First-principles data

Compound  Symmetry  System  Functional  Remark  Result
amorphous In-Ga-Zn-O (In:Ga:Zn = 3:2:1)  -  In atom (bonded to 6 O; 3.80 Å from the defect) at an O vacancy holding one H (charge +1; as H on metal; the missing O was bonded to 1 In, 1 Ga and 1 Zn; nearest metals Ga at 1.7 Å, In at 2.0 Å, Zn at 3.2 Å, Ga at 3.2 Å and In at 3.7 Å)  HSE06 on r²SCAN geometries  such values missed their lab check, which had only other elements; a learned potential made the glass; includes a lasting rearrangement of the glass  quadrupole coupling C_Q of ¹¹⁵In 119 MHz
Zr in place of one Si atom 1.9 Å below the Si-terminated TaSi2(10-12) surface  -  Zr relaxes off the site  rev-vdW-DF2  this method missed its lab check on pure metals; a host atom moved far off its site  substitution energy (Zr taken from solid Zr, Si returned to solid Si) 1.85 eV; segregation energy (from the like site 4.2 Å deep, negative if this site is favored) 0.13 eV
W(110) (clean surface)  -  surface W atom (bonded to 10 W, and to Cl of the adsorbate; level with the adsorbate-free surface's top heavy atom; one of 2 alike) beside reacted SiCl2 (split into ClSi (on W) and Cl (on W)), adsorption density 0.88 nm⁻²  RPBE ΔSCF on r²SCAN+rVV10 geometries  its lab check passed, but had no case like this; other products may be lower  core-level W 4f7/2 binding energy (from the Fermi level, calibrated to one measured line) 31.23 eV; core-level W 4f7/2 binding-energy shift (relative to the substrate's own line) -0.17 eV
RhSi  Pnma  free-standing 0.93 nm thick (010) film, 6 atomic layers  r²SCAN  -  relaxed interlayer spacing (layers 1 and 2 from the top) 1.367 Å; relaxed interlayer spacing (layers 2 and 3 from the top) 1.608 Å; relaxed interlayer spacing (layers 3 and 4 from the top) 1.515 Å